First-principles data

## NiAs-type CrSb, (10-10) surface plane, 10.1 Å film
LDA results
electron work function: 4.96 eV

## CaSb2, (010) film, about 9 Å thick, with Mg for the outermost Ca
PBE results
electron work function: 4.19 eV

## Ta1 W2 (P-3m1, #164), (10-10) surface plane, 7.9 Å film
r2SCAN results
electron work function: 4.29 eV

## B1 Co1, film with its surfaces parallel to the (100) planes, about 8 Å thick
PBE results
electron work function: 4.35 eV

## Cu2 Ni1 Sn1 (Pmn21, #31), (100) surface plane, 8.5 Å film
PBEsol results
electron work function: 4.67 eV

## Ag2 Al2 Cu1, film with its surfaces parallel to the (001) planes, about 9 Å thick ({110} on the underlying tetragonal axes), with Ni for the outermost Ag
optB88-vdW results
electron work function: 4.73 eV

## Si1 Yb1 (Cmcm, #63), (001) surface plane, 11.5 Å film
PBEsol results
electron work function: 3.48 eV

## Cu3Se2 (P-421m), (100) surface, 12.8 Å film
PBEsol results
electron work function: 5.50 eV

## Cu1 O2 Sn1 (P4mm, #99), two-dimensional crystal, 1 layer
r2SCAN results
remark: doubtful: the k-mesh, or the interpolation on it, may be too coarse
electron work function: 5.17 eV

## O4 Ti1 V1 (Cmmm, #65), (100) surface plane, 9.8 Å film
PW91 results
electron work function: 5.98 eV

## C1 N2 Nb1 Ti2 (Immm, #71), (001) surface plane, 9.1 Å film
PBEsol results
electron work function: 3.19 eV

## ordered W0.5Mo0.5 (C2/m, #12), (100) surface plane, 8.9 Å film
r²SCAN+SOC results
electron work function: 4.74 eV

## rutile VO2, (100) surface plane, 9.1 Å film
PBE results
electron work function: 5.54 eV
experimental value: VO2 (P21/c): work function = 4.81 eV

## ordered CoGe0.5Si0.5 (P21, #4), (100) surface plane, 9.1 Å film
PBE results
electron work function: 4.52 eV

## Co2 Cu1 (P2/m, #10), (001) surface plane, 6.1 Å film
PBEsol results
electron work function: 5.03 eV

## orthorhombic NiGe, (100) surface plane, 10.6 Å film
r2SCAN results
electron work function: 4.77 eV